Calculated properties

- rhombohedral GaLu₃O₆ (gallium lutetium oxide) [R3, No. 146]: DFT (LDA) calculated minimum direct energy gap 3.693 eV
- Mg2PBr [R3m], -3% biaxial strain in the (11-20) plane, other dimensions held: HSE06@PBE calculated minimum direct energy gap 1.099 eV
- rhombohedral ordered Hf₀.₄Zr₀.₆O₂ [R3̄m, No. 166], +2% biaxial strain parallel to (0001): DFT-PBEsol calculated minimum direct energy gap 3.628 eV
- AlBN2 [P3m1]: DFT-HSE06 calculated minimum direct energy gap 6.606 eV